DFT results

r2SCAN+U gives MgMnV(PO4)2F2 (space group P1) a quadrupole coupling size (Mn) of 22.1 MHz, a highest NQR line (Mn) of 5.89 MHz, a field gradient Vzz (V) of -8.05 ×10²¹ V/m², a field gradient's asymmetry (V) of 0.26, a quadrupole coupling size (V) of 10.1 MHz and a highest NQR line (V) of 2.15 MHz.

r2SCAN+rVV10 predicts that Y3SbS (space group Cmcm) has a resistivity times mean free path along worst axis of 46.2 ×10⁻¹⁶ Ω m² and a spin polarisation of current of 26 %.

r2SCAN meta-GGA gives HfFeAs (space group Pnma) a field gradient Vzz (Hf) of -5.85 ×10²¹ V/m², a field gradient's asymmetry (Hf) of 0.36, a quadrupole coupling size (Hf) of 476 MHz, a highest NQR line (Hf) of 101 MHz, a field gradient Vzz (Fe) of -1.25 ×10²¹ V/m² and a field gradient's asymmetry (Fe) of 0.80.

r2SCAN+rVV10 predicts that C20H16Cl2N2O4Zn2 (space group P-1) has an elastic constant (C11) of 28.0 GPa, an elastic constant (C12) of 28.9 GPa, an elastic constant (C13) of 12.7 GPa, an elastic constant (C22) of 64.7 GPa, an elastic constant (C23) of 24.8 GPa and an elastic constant (C33) of 22.5 GPa.

r2SCAN meta-GGA gives Ba3Ag11 (space group Immm) a states at the Fermi level of 0.31 per eV per atom.

r2SCAN+rVV10 shifted to the HSE06 gap gives magnesium chloride bromide (space group C2/m) a refractive index at 589 nm (nearly perpendicular to the bc plane) of 1.79, a refractive index at 589 nm (at 6° from c) of 1.81 and a refractive index at 589 nm (along b) of 1.81.

r2SCAN+rVV10 predicts that Ag2RuCl6 (space group P-1) has an electron density of states mass of 1.9 m_e, an effective density of conduction states at 300 K of 6.6e+19 per cm³, a distance to the next conduction band of its spin of 0.12 eV, a hole mass of 3.5 m_e, a hole density of states mass of 5.1 m_e and an effective density of valence states at 300 K of 2.9e+20 per cm³.

r2SCAN meta-GGA predicts that HfTi2AuN (space group P4/mmm) has a resistivity times mean free path along worst axis of 36.4 ×10⁻¹⁶ Ω m².